| Formula | Space group | Theory | D(E) averaged from about 0.4 eV below to about 0.4 eV above E_F [states/eV per atom] | Maximum spin magnetic moment on a single atom [μ_B] |
|---|---|---|---|---|
| MnAu5Al | P4/mmm | r2SCAN | 0.300 | 4.513 |